* Cs₂Mg₂Zn₆As₃P₃ in C2: mBJ electron effective mass m* 0.29 m0
* (010)-oriented Al₂NP surface in Cm, film 5.2 angstroms in thickness: HSE06 surface energy γ 1.17 J/m²
* TaWMo₄P₆ in P1, neutral phosphorus monovacancy (site 1 of 2), 36-site supercell, all Δμ = 0 relative to the elemental phases: HSE06 (remark: doubtful: it includes the strain energy of another functional's geometry) E_form 3.67 eV
* Ca₃Y₃AgS₈ in R3̄m, neutral yttrium monovacancy, cell size N_atoms = 30: PBEsol net spin magnetisation per cell 1 Bohr magnetons, largest local spin magnetic moment μ_spin 0.231 Bohr magnetons
* Pd₄P in I4₁/a: LDA (remark: doubtful: it includes the strain energy of another functional's geometry) formation energy -0.40 eV per atom
* InSb₅Se₄Te₅ in Cm, 2D sheet, 1L nanosheet: HSE06+D3 cleavage energy 0.24 J/m²
* CsLiPbSe₂, film with its surfaces parallel to the (001) planes, film thickness ~10 Å, plane indexed on the ordered lattice: HSE06 electron affinity (EA) 1.96 eV
* PbSnTe₂ in Amm2, 2D sheet, N = 3 layers: PBEsol (remark: doubtful) ionization energy 3.73 eV
* Sc₃SiTe₂ in C2/m: r²SCAN formation energy -1.22 eV per atom
* V₆CrMo₄In in Imm2: HSE12s (remark: doubtful: it includes the strain energy of another functional's geometry) V₆Cr₅In–V₆Mo₅In mixing energy (Immm endmembers as reference) 19.46 meV atom⁻¹
* (101̄0)-oriented CoNiAs surface in P6̄2m, film 15.6 angstroms in thickness: PBEsol density of states within about 0.2 eV of the Fermi energy 0.865 states/eV per atom
* (100)-oriented Pt₈Ge surface in I4/mmm, film 8.3 angstroms in thickness: HSE06 calculated E_gap 0.00 eV
* Fe₂Si in P3̄m1, antimony substitutional on silicon, x_Sb = 8.33%: r²SCAN (remark: doubtful) density of states within about 0.4 eV of the Fermi energy 0.429 states/eV per atom, near-EF spin polarization 30.99 %, net spin magnetisation per cell 25.19 Bohr magnetons, largest local spin magnetic moment μ_spin 2.833 Bohr magnetons
* TiNb₃C₂N₂ in I4/mmm, hafnium substitutional on niobium (next to 2 C and 4 N), 1 out of 12: r²SCAN a 4.418 Å, c-axis length 8.834 Å, ⟨dNN⟩ (dopant site, 6-fold coordination) 2.227 Å, relative change in volume per atom 0.597 %
* Pt2NiCu3 in I41/amd, (001) surface, 5.5 Å film: r²SCAN (remark: doubtful: the cells may be in different spin or electronic states, so their differences needn't come from the stated change) surface energy γ 1.82 J/m²
* (110)-oriented Zr₂TiCu surface in P4/mmm, film 10.8 angstroms in thickness: PBEsol+SOC (remark: doubtful) density of states within about 0.2 eV of the Fermi energy 1.353 states/eV per atom
* Rb₂TeO₄ in I4/mmm, neutral oxygen monovacancy (next to 1 Te), 35-site supercell, all Δμ = 0 relative to the elemental phases: MS-B86bl (remark: doubtful: it includes the strain energy of another functional's geometry) E_form 1.15 eV
* ZrSnS₃Se in Cm: rVV10 formation energy -0.96 eV per atom
* (101̄0)-oriented Sc₃Pd₂Al₃Si surface in P6̄2m, film 6.1 angstroms in thickness: r2SCAN+SOC surface energy γ 1.63 J/m²
* Na2CoSe2 in Ibam, Li substituting for Co, 1 in 6: GAM (remark: not the ground state) density of states within about 0.4 eV of the Fermi energy 0.513 states/eV per atom, near-EF spin polarization -83.56 %, net spin magnetisation per cell 16 Bohr magnetons, largest local spin magnetic moment μ_spin 2.237 Bohr magnetons
* (110)-oriented MoPd₈ surface in I4/mmm, film 5.8 angstroms in thickness: r²SCAN average nearest-neighbor distance 2.680 Å, separation of the film's two opposite outermost atomic planes 3.803 Å, minimum distance between any two atoms 2.673 Å
* Nb₆Al₇ in R3̄m: SevenNet-l3i5 (machine-learned potential) V/N 16.6 Å³/atom
* Ru₄Al₃B₂ in P4/mmm: HSE06 density of states within about 0.4 eV of the Fermi energy 0.167 states/eV per atom
* (001)-oriented Fe₄B₃ surface in C2/c, film 7.4 angstroms in thickness: PBEsol density of states within about 0.2 eV of the Fermi energy 0.702 states/eV per atom, near-EF spin polarization -43.46 %, largest local spin magnetic moment μ_spin 2.190 Bohr magnetons